Computed values

The reaction ZrCp(NMe2)3 → Zr(C5H5)(NMe2)2* + NMe2* (dissociative adsorption) on bare wurtzite ZnO(10-10) (1.34 nm² cell) was studied in r2SCAN+rVV10 (remark: this method missed its lab check on barriers; a higher saddle may lie on the way; a lower path may exist; crowded by its periodic images; the saddle covers only a later part of the step), where its activation energy with respect to the adsorbed reactant equals 0.71 eV and its transition-state energy relative to the separated reactants equals -2.44 eV.
Within r2SCAN meta-GGA, an O atom (bonded to 1 Ga and 2 Zn; 3.88 Å from the defect) at interstitial H (charge -1; as a hydroxyl; nearest metals Zn at 2.4 Å, In at 2.4 Å, Zn at 2.4 Å, In at 2.5 Å and Zn at 2.9 Å) in amorphous In-Ga-Zn oxide (In:Ga:Zn = 5:1:6) (remark: not checked against measurements; a learned potential made the glass; the structure isn't a minimum in HSE06; it may ionize in a larger cell; metals trap two of the electrons, and in HSE06 such forms are almost never as stable as charge +1; without the cell's charged background, about 0.2 eV higher per unit of positive charge; with the core hole its sign may differ) is found to have an initial-state contribution to the O 1s binding energy shift from the average over O atoms in the defect-free film of 0.13 eV and an initial-state O 1s core-level shift (CLS) from the same atom's binding energy in the pristine structure of 0.13 eV.
Within PBE0-D3(BJ)/SMD//B3LYP-D4, the aqueous cleavage of the Si-N bond of SiF3-NHSiH3 (a cluster model of silicon nitride) by HF2⁻ (2 further explicit waters, etchant at 1 mol/L, an alternative to the lowest path found, associative path) (remark: this method missed its lab check; ωB97M-V's Si-N barriers are far below those from measured etch rates) is found to have a Gibbs free energy barrier at 25 °C (largest rise from the reactants or any preceding minimum) of 32.8 kJ/mol.
an extra Re atom in amorphous TaC (relaxed from the largest voids, mean over sites) was studied in RPBE on r2SCAN geometries (remark: the same calculation in r2SCAN missed its lab check; a learned potential made the glass; the glass settled further at some sites; other atoms move most in some hops; single hops understate the barrier to diffusion), where its Em of the easiest single hop equals 1.41 eV.
Ta_{Sc} in cubic scandium oxide (at the 24d position, 6 × O at ⟨d⟩ = 2.12 Å) was studied in r2SCAN meta-GGA, where its shortest Ta–O bond length, q = +1 equals 1.99 Å, its off-center distance of the Ta dopant, charge state +1 equals 0.04 Å, its shortest Ta–O bond length, q = 0 equals 1.99 Å, its off-center distance of the Ta dopant, charge state 0 equals 0.31 Å, its shortest Ta–O bond length, q = -1 equals 1.98 Å and its off-center distance of the Ta dopant, charge state -1 equals 0.42 Å.
Within r2SCAN meta-GGA, Ni in bcc Mo (at the Σ3 (110) twist GB) (occupying Mo lattice sites, 1.19 solutes per nm²) is found to have a smallest distance between an nickel atom and any molybdenum atom of 2.64 Å, a Bader partial charge on the Ni solute of -0.51 e and an increase in normal expansion over the pure, solute-free grain boundary of -0.04 Å.
F on O's site next to Sc on Mg's site in MgO (Fm-3m) (in its lowest form at each charge) was studied in DD-r2SCAN (remark: the spin is unsure; the supercell may bias an open shell's anisotropy; not checked against measurements), where its lowest principal elastic dipole moment at charge 0 (positive sign: defect expands the lattice) equals 9.4 eV, its P2 (q = 0), elastic dipole tensor eigenvalue with P1 ≤ P2 ≤ P3 (positive for expansion) equals 12.6 eV and its largest principal value of the elastic dipole tensor in charge state 0 (positive for lattice expansion) equals 21.5 eV.
the breaking of the Sc-O bond in a cluster model of Sc2O3, ScF2(H2O)-OSc(OH)2(H2O), by aqueous H2O2 along a pathway that preserves the latter's O-O bond (3 additional explicit waters, etchant concentration 1 mol/L, via initial coordination of the entering group to the metal) was studied in r2SCAN-D4/SMD//B3LYP-D4 (remark: this method missed its lab check; includes the metal's uptake of water; the metal may hold too few waters; forms with a further bridge, which can be much lower, were left out), where its ΔGRC relative to isolated reactants (T = 25 °C) equals -81.9 kJ/mol, its G_rel of the 1st TS (forming Sc–O bond, 25 °C, zero at separated reactants) equals -62.0 kJ/mol, its Gibbs free energy at 25 °C of intermediate Int1 (after the metal binds a new ligand other than water, before bond cleavage) referenced to the infinitely separated reactants equals -87.8 kJ/mol, its ΔG(separated reactants → Int2) at 25 °C, with the bond still intact and a new ligand other than water on the metal equals -101.7 kJ/mol, its ΔG of INT3 vs. separated reactants (bond intact, new ligand other than H2O on the metal, 25 °C) equals -102.7 kJ/mol and its Gibbs free energy of the fourth transition state (Sc-O bond cleavage) relative to the separated reactants at 25 °C equals -65.3 kJ/mol.
Within r2SCAN meta-GGA, an O atom (bonded to 2 In and 1 Ga at 1.91 to 2.11 Å) in amorphous In-Ga-O with In:Ga = 1:1 (melt-quench model no. 5, without defects) (remark: such values missed their lab check; a learned potential made the glass; the sign means little, as η is near 1) is found to have a ¹⁷O NMR quadrupolar coupling parameter C_Q of 4.15 MHz and an electric field gradient asymmetry parameter of 0.95.
Within r2SCAN meta-GGA, Mn_{Si} in TiSi2 (titanium disilicide) (Cmcm, No. 63) (lowest-energy inequivalent site) (remark: not checked against measurements) is found to have a heat of solution of manganese (references: bulk Mn and bulk Si) of 0.32 eV.
Within r2SCAN meta-GGA, Li_{Ir} in IrO2 (iridium oxide) (P42/mnm, No. 136) (remark: not checked against measurements) is found to have a heat of solution of lithium (references: bulk Li and bulk Ir) of -1.13 eV.
O-doped wurtzite AlN with O on 6.25% of anion sites and charge-compensating vacancies on 2.08% of cation sites ((0001) film at +3% biaxial strain, Al47N45O3 cell, uniform polarization reversal through the layered hexagonal structure) was studied in DFT (PBEsol) (remark: the same calculation in r2SCAN+rVV10 missed its lab check; real films switch at far lower fields), where its intrinsic coercive field from max. dE/dP along the path, forward switching equals 20.3 MV/cm and its intrinsic coercive field for backward switching, from the steepest slope of the energy path equals 20.3 MV/cm.
Within rev-vdW-DF2, the reaction Al(N(CH3)2)(acac)* → Al(N(CH3)2)* + acac* on Al-terminated Ni2Al3(10-11) (acac: acetylacetonate) is found to have a dTS(Al-O), breaking bond of 3.62 Å, a magnitude of the imaginary frequency at the transition state in the rigid-slab approximation of 56 cm-1, a q_Bader(ads) at the TS of -2.73 e and a ZPE difference between transition state and initial state of -0.07 eV.
Within HSE06 hybrid DFT, a Nb_{Zr}-V_{O} pair in baddeleyite (zirconia) (charge 0, spin 1/2, on the O site with 4 Zr at a mean 2.21 Å, about C1 symmetry, nucleus: Nb with 6 O at 2.04 to 2.26 Å, part of the defect and with the most spin) (remark: not checked against measurements) is found to have a CQ(⁹³Nb) of -93.1 MHz and an asymmetry parameter η of 0.11.
Within r2SCAN meta-GGA, Fe_{Ti} in rutile (titanium dioxide) (spin-polarized, total moment 4 μB at charge state 0 and 5 μB at charge state -1) (remark: depends on the cell's size; this method missed its lab check) is found to have a (0/-) defect level above the top of the valence band of 0.59 eV and a (0/-) defect level below the bottom of the conduction band of 1.63 eV.
An O atom (bonded to 1 In and 2 Ga; 3.97 Å from the defect) at an O vacancy (charge +2; the missing O was bonded to 1 Ga and 2 Zn; nearest metals Zn at 2.1 Å, Ga at 2.1 Å, Zn at 2.9 Å, In at 2.9 Å and Ga at 3.1 Å) in amorphous InGaZnO4 (cooled at 3 K/ps) was studied in HSE06 on r2SCAN geometries (remark: such values missed their lab check; a learned potential made the glass; includes a lasting rearrangement of the glass), where its ¹⁷O NMR quadrupolar coupling parameter C_Q equals 5.84 MHz.